crystal  case  functional  remark  result
non-crystalline N$_{52}$Si$_{48}$ (density 2.627 g/cm³)  -  r²SCAN+rVV10  a learned potential made the glass  E 195.091 GPa; bond length averaged over all bonds 1.817 angstrom; formation energy -0.866 eV/atom; mean normal stress (positive in compression) -6.415 GPa
non-crystalline ZnO–Al$_2$O$_3$ (83.7 mol% ZnO, 16.3 mol% Al$_2$O$_3$)  -  r²SCAN+rVV10  a learned potential made the glass  mean Born charge of Al 2.67 e; mean Born charge of O -1.95 e; mean Born charge of Zn 2.04 e
an amorphous solid of 12.0% As, 33.0% Ge, 55.0% Se by atoms  -  r²SCAN+rVV10  a learned potential made the glass  high-frequency dielectric constant 8.31; total static dielectric constant 13.3
non-crystalline SiO$_2$–B$_2$O$_3$–BaO–CaO (75 mol% SiO$_2$, 8.7 mol% B$_2$O$_3$, 8.7 mol% BaO, 7.6 mol% CaO)  -  r²SCAN+rVV10  a learned potential made the glass  bond length averaged over all bonds 1.833 angstrom; formation energy -2.956 eV/atom
amorphous In49Sn39Si12 oxide  -  r²SCAN+rVV10  a learned potential made the glass  κ$_{min}$ (Cahill-Pohl, 300 K) 0.93 W m⁻¹ K⁻¹; high-temperature minimum thermal conductivity (Cahill model) 1.0 W m⁻¹ K⁻¹; longitudinal sound velocity 5.19 km s⁻¹; transverse sound speed c$_T$ 2.60 km s⁻¹
non-crystalline Al$_{25}$Hf$_{12.5}$O$_{62.5}$  Sn$_{\mathrm{Hf}}$ center, mean over sites  r2SCAN  the same calculation in HSE06 failed its lab check; a learned potential made the glass  transition level ε(+/0) measured from the VBM 0.21 eV; transition level ε(0/-) measured from the VBM 3.46 eV; transition level ε(-/2-) measured from the VBM 2.80 eV; transition level ε(0/2-) measured from the VBM 3.13 eV
non-crystalline Ge$_{13}$As$_{42}$Te$_{25}$Se$_{20}$ (at.%)  -  r²SCAN+rVV10  a learned potential made the glass  density 4.93 g/cm^3
non-crystalline Hf$_{0.7}$Al$_{0.3}$O$_{0.74}$N$_{0.74}$  -  r²SCAN+rVV10  a learned potential made the glass  κ$_{min}$ (Cahill-Pohl, 300 K) 1.0 W m⁻¹ K⁻¹; high-temperature minimum thermal conductivity (Cahill model) 1.1 W m⁻¹ K⁻¹; longitudinal sound velocity 5.24 km s⁻¹; transverse sound speed c$_T$ 2.80 km s⁻¹
non-crystalline SiO$_2$–Al$_2$O$_3$–TiO$_2$ (62.5 mol% SiO$_2$, 25 mol% Al$_2$O$_3$, 12.5 mol% TiO$_2$)  -  r²SCAN+rVV10  a learned potential made the glass; this method failed its lab check; its conductivities tend to be low  κ$_{AF}$(600 K) 1.24 W m⁻¹ K⁻¹
non-crystalline ZnO-SnO$_2$ (molar ratio 52:48)  -  r²SCAN+rVV10  a learned potential made the glass  mean Born charge of O -2.07 e; mean Born charge of Sn 3.99 e; mean Born charge of Zn 2.20 e
non-crystalline HfO$_2$–La$_2$O$_3$–SrO–SiO$_2$ (64.4 mol% HfO$_2$, 13 mol% La$_2$O$_3$, 12.4 mol% SrO, 10.2 mol% SiO$_2$)  -  r²SCAN+rVV10  a learned potential made the glass  κ$_{min}$ (Cahill-Pohl, 300 K) 0.79 W m⁻¹ K⁻¹; high-temperature minimum thermal conductivity (Cahill model) 0.86 W m⁻¹ K⁻¹; longitudinal sound velocity 4.41 km s⁻¹; transverse sound speed c$_T$ 2.27 km s⁻¹
non-crystalline HfO$_2$–BaO–La$_2$O$_3$ (66.3 mol% HfO$_2$, 23.2 mol% BaO, 10.5 mol% La$_2$O$_3$)  -  r²SCAN with HSE06's shift  a learned potential made the glass  calculated Tauc gap energy E$_T$ 5.409 eV; index of refraction at 633 nm 1.981
non-crystalline Ge$_6$As$_{19}$Se$_{75}$ (at.%)  -  r²SCAN+rVV10  a learned potential made the glass; its conductivities tend to be high  κ$_{min}$ (Cahill-Pohl, 300 K) 0.25 W m⁻¹ K⁻¹; high-temperature minimum thermal conductivity (Cahill model) 0.25 W m⁻¹ K⁻¹; longitudinal sound velocity 2.10 km s⁻¹; transverse sound speed c$_T$ 1.13 km s⁻¹
non-crystalline SnO$_2$-In$_2$O$_3$-Ga$_2$O$_3$ (molar ratio 83.7:9.9:6.4)  -  r2SCAN  a learned potential made the glass  static relative permittivity ε$_r$ 13.941
non-crystalline As$_{26}$Sb$_{31}$Te$_{11}$Se$_{32}$ (at.%)  -  r2SCAN  a learned potential made the glass  static relative permittivity ε$_r$ 27.945
non-crystalline Ge$_{40}$Se$_{39}$S$_{21}$ (at.%)  -  r²SCAN+rVV10  a learned potential made the glass  mean Born charge of Ge 2.38 e; mean Born charge of S -1.80 e; mean Born charge of Se -1.48 e